First-principles data

r²SCAN run on Ca2Mo2NO5 (space group P4/mmm, tetragonal), on the lattice of Sr2Mo2NO5 finished: mean distance to the nearest neighbour = 2.132 Å, mean distance from the Ca site to its 12 nearest neighbours = 2.805 Å
rev-vdW-DF2 run on COSe (space group R3m, rhombohedral), at 1 GPa finished: volume = 21 Å³ per atom
PET-OMAD-S+D3(BJ) (machine-learned potential) run on NaMgSb (space group P4/nmm, tetragonal), +1% uniaxial strain along [110] finished: energy relative to the unstrained cell = 0.313 meV/atom, uniaxial stress, positive in tension = 0.401 GPa
r²SCAN run on Co3CuNi4 (space group Cm, monoclinic), -3% biaxial strain in the (001) plane finished: net moment = 1.0 μB per atom